Calculated properties

Mo2NbTiO6 (space group R3), at 2.5 GPa / PBEsol (remark: doubtful) / volume: 10.5 A^3/atom
Mo2Ni2Si3Ge (space group P4mm) / HSE06 / volume: 12.9 A^3/atom
SnSi8C (space group R3m), -1.6% uniaxial strain along [11-20] / PBEsol / volume: 19.0 A^3/atom
SnPdCu4 (space group C2) / HSE06 / volume: 14.1 A^3/atom